DFT results

H-terminated Si(100)-(2×1) with one H per dimer atom, reaction Si-H* + Ta(NMe2)5 → Si-NMe2* + TaH(NMe2)4 (ligand's swap with surface hydrogen), slab area 1.18 nm² per cell | RPBE//r2SCAN+rVV10 (remark: not checked against measurements) | initial-state adsorption energy ΔE_ads (negative if energetically favourable) 0.62 eV | reaction energy with reactants and products at infinite separation 0.06 eV | ΔE (separated reactants → adsorbed products, before desorption) 2.39 eV | energy change on desorption of the product molecule (adsorbed → gas) -2.33 eV
Ge(111) with each top-layer Ge atom bearing one H, reaction Ge-H* + TiCl4 → Ge-TiCl3* + HCl (ligand exchange on a hydrogen-ended surface), periodic surface cell, 1.25 nm² | HSE06-D3(BJ)//r2SCAN+rVV10 with a ωB97M-V cluster correction (remark: not checked against measurements) | binding energy before reaction (negative if bound) -0.44 eV | energy of the separated products relative to the separated reactants 0.59 eV | reaction energy ΔE, separated reactants → adsorbed products (before desorption) 0.38 eV | energy needed to release the adsorbed product into the gas phase 0.20 eV
alpha-cristobalite SiO2 (101) surface, single silanol coverage 4.9 /nm², reaction Fe(CO)5 → Fe(CO)4* + CO (neutral ligand's displacement), periodic surface cell, 1.63 nm² | RPBE//r2SCAN+rVV10 (remark: not checked against measurements) | binding energy before reaction (negative if bound) 0.29 eV | energy of the separated products relative to the separated reactants 1.62 eV | reaction energy ΔE, separated reactants → adsorbed products (before desorption) 1.73 eV | energy needed to release the adsorbed product into the gas phase -0.11 eV
β-Si3N4(0001) with 6.0 NH2 and 6.0 NH per nm², reaction N-H* + YCp3 → N-Y(C5H5)2* + CpH (first ligand exchange), 1.50 nm² cell | HSE06-D3(BJ)//r2SCAN+rVV10 with a ωB97M-V cluster correction (remark: not checked against measurements) | initial-state adsorption energy ΔE_ads (negative if energetically favourable) -1.18 eV | reaction energy with reactants and products at infinite separation 0.53 eV | ΔE (separated reactants → adsorbed products, before desorption) -0.12 eV | energy change on desorption of the product molecule (adsorbed → gas) 0.65 eV